Computed values

A neutral O interstitial in W3Mo (P4/mmm) (32-atom cell, from the pure elements) was studied in r²SCAN+D3(BJ)-ATM, where its energy of formation equals 0.50 eV.